At the r2SCAN level, AgSn(100) in I4/m (15.9 Å thick) shows a workfunction of 4.3 eV.

According to PBEsol, SrMg2Zn2(100) in I4/mmm (8.8 Å thick) has a workfunction of 3.4 eV.

At the r2SCAN level, Co3Cu4(11-20) in R3m (6.2 Å thick) shows a workfunction of 4.4 eV.

At the r2SCAN+D3(BJ) level, the (0001) surface of Pt2AuAg3 in P-3m1 (21.2 Å film) shows a workfunction of 4.9 eV.

At the r2SCAN level, Ru2CoCuAl2(110) in P4/mmm (8.2 Å thick) shows a workfunction of 4.8 eV.

According to HISS, CaGa2Sn(001) in Pnma (11.3 Å thick) has a workfunction of 4.3 eV.

According to r2SCAN, a film, in (001) orientation, of BaSnBi2 (around 9 Å in thickness, indices relative to the ordered structure's axes) has a workfunction of 4.0 eV.

According to r2SCAN+SOC, ScPtIn2(100) in I4/mmm (11.2 Å thick) has a workfunction of 4.0 eV.

According to PBEsol, TiW4(100) in I4/m (10.6 Å thick) has a workfunction of 4.5 eV.

According to r2SCAN, the (100) surface of CaTaIr in P4/nmm (6.7 Å film) has a workfunction of 3.7 eV.

According to r2SCAN, Y5SiSe4(100) in I4/m (13.6 Å thick) has a workfunction of 2.6 eV.

At the HSEsol level, CaPt2Ga2(100) in I4/mmm (8.2 Å thick) shows a workfunction of 3.9 eV.

According to PBEsol, Hf3TaFe4(110) in P4/mmm (6.5 Å thick) has a workfunction of 4.4 eV.

According to PBEsol, Nb3PdS6(11-20) in R-3 (5.8 Å thick) has a workfunction of 5.3 eV.

According to r2SCAN, CsRbAuP(010) in Ama2 (15.2 Å thick) has a workfunction of 2.0 eV.

According to PBEsol, the (110) surface of Pt4Ag in I4/m (13.3 Å film) has a workfunction of 5.4 eV.